[HSE06+D3(BJ)] As4SO3 (space group P1): theoretical band gap = 1.07 eV
[PBEsol] Sr4MoVO8 (space group Cmmm): electronic density of states near the Fermi level (within about 0.4 eV) = 0.315 states/eV per atom, degree of spin polarisation around EF = 27.60 %, maximum atom-resolved spin moment = 0.815 μB